First-principles data

We ran r2SCAN + transition-state theory on O-vacancy defect in a-InGaZnO4 cooled at 270 K ps⁻¹ (168-atom cell, configuration 8) (remark: a learned potential made the glass; not checked against measurements; corrected for the glass's own relaxation) and found that its diffusion activation energy of the defect (charge state +2, 100–400 °C) is 1.24 eV and its lg(D0 / cm² s⁻¹), charge state +2, Arrhenius fit over 100–400 °C is -2.0. We ran HSE06 (relaxed in HSE06) + transition-state theory with r2SCAN prefactors on interstitial H in amorphous In-Ga oxide (In:Ga = 1:2) (180-atom sample no. 3) (remark: a learned potential made the glass; the activation energy is too high, to judge by measurements) and found that its diffusion activation energy of the defect (charge state +1, 100–400 °C) is 1.17 eV and its lg(D0 / cm² s⁻¹), charge state +1, Arrhenius fit over 100–400 °C is -1.1. When oxygen vacancy in amorphous In–Ga–Zn–O (In:Ga:Zn = 2:1:1) (171-atom cell, configuration 6) is calculated with r2SCAN + transition-state theory (remark: a learned potential made the glass; not checked against measurements), the diffusion activation energy of the defect (charge state +2, 100–400 °C) is 1.06 eV and the lg(D0 / cm² s⁻¹), charge state +2, Arrhenius fit over 100–400 °C is -2.4. When V_O in a-In-Ga-O (In:Ga = 1:1) (180-atom cell, configuration 7) is calculated with DD-PBE0 + transition-state theory with r2SCAN prefactors (remark: a learned potential made the glass; not checked against measurements; corrected for the glass's own relaxation), the diffusion activation energy of the defect (charge state +2, 100–400 °C) is 1.27 eV and the lg(D0 / cm² s⁻¹), charge state +2, Arrhenius fit over 100–400 °C is -3.0. We ran DD-PBE0 + transition-state theory with r2SCAN prefactors on hydrogen interstitial (H_i) in amorphous Ga2O3 (180-atom cell, configuration 3) (remark: a learned potential made the glass; the activation energy is too high, to judge by measurements) and found that its diffusion activation energy of the defect (charge state +1, 100–400 °C) is 1.27 eV and its lg(D0 / cm² s⁻¹), charge state +1, Arrhenius fit over 100–400 °C is -1.4. When an O vacancy in amorphous In-Ga-Zn oxide (In:Ga:Zn = 1:1:4) (156-atom sample no. 3) is calculated with HSE06 (relaxed in HSE06) + transition-state theory with r2SCAN prefactors (remark: a learned potential made the glass; not checked against measurements; the highest saddle's energy is only estimated), the diffusion activation energy of the defect (charge state +2, 100–400 °C) is 1.41 eV and the lg(D0 / cm² s⁻¹), charge state +2, Arrhenius fit over 100–400 °C is -1.4. When oxygen vacancy in amorphous In–Ga–Zn–O (In:Ga:Zn = 1:3:2) (sample-averaged value) is calculated with HSE06 + transition-state theory with r2SCAN prefactors (remark: a learned potential made the glass; not checked against measurements), the diffusion activation energy of the defect (charge state +2, 100–400 °C) is 1.57 eV. We ran HSE06 (relaxed in HSE06) + transition-state theory with r2SCAN prefactors on V_O in a-In-Zn-O (In:Zn = 5:1) (174-atom cell, configuration 1) (remark: a learned potential made the glass; not checked against measurements) and found that its diffusion activation energy of the defect (charge state +2, 100–400 °C) is 1.19 eV and its lg(D0 / cm² s⁻¹), charge state +2, Arrhenius fit over 100–400 °C is -2.0. When interstitial H in amorphous Ga-Zn oxide (Ga:Zn = 1:1) (162-atom sample no. 8) is calculated with HISS + transition-state theory with r2SCAN prefactors (remark: a learned potential made the glass; the activation energy is too high, to judge by measurements), the diffusion activation energy of the defect (charge state +1, 100–400 °C) is 1.34 eV and the lg(D0 / cm² s⁻¹), charge state +1, Arrhenius fit over 100–400 °C is -0.9. We ran HSE06 + transition-state theory with r2SCAN prefactors on oxygen vacancy in amorphous In–Ga–Zn–O (In:Ga:Zn = 5:1:6) (162-atom cell, configuration 5) (remark: a learned potential made the glass; not checked against measurements) and found that its diffusion activation energy of the defect (charge state +2, 100–400 °C) is 1.06 eV and its lg(D0 / cm² s⁻¹), charge state +2, Arrhenius fit over 100–400 °C is -1.2. We ran HISS + transition-state theory with r2SCAN prefactors on V_O in a-In-Zn-O (In:Zn = 2:1) (168-atom cell, configuration 3) (remark: a learned potential made the glass; not checked against measurements; the highest saddle's energy is only estimated; corrected for the glass's own relaxation; a lower path may be missing) and found that its diffusion activation energy of the defect (charge state +2, 100–400 °C) is 1.30 eV and its lg(D0 / cm² s⁻¹), charge state +2, Arrhenius fit over 100–400 °C is -1.0. When interstitial H in amorphous Ga-Zn-O with an Ga/Zn atomic ratio of 1/2 (156-atom cell, configuration 2) is calculated with HISS + transition-state theory with r2SCAN prefactors (remark: a learned potential made the glass; the activation energy is too high, to judge by measurements), the diffusion activation energy of the defect (charge state +1, 100–400 °C) is 1.58 eV and the lg(D0 / cm² s⁻¹), charge state +1, Arrhenius fit over 100–400 °C is -1.9. When H interstitial in 2:1:3 (In:Ga:Zn) amorphous In-Ga-Zn oxide (162-atom cell, configuration 5) is calculated with HISS + transition-state theory with r2SCAN prefactors (remark: a learned potential made the glass; the activation energy is too high, to judge by measurements; the highest saddle's energy is only estimated), the diffusion activation energy of the defect (charge state +1, 100–400 °C) is 1.58 eV and the lg(D0 / cm² s⁻¹), charge state +1, Arrhenius fit over 100–400 °C is -1.0.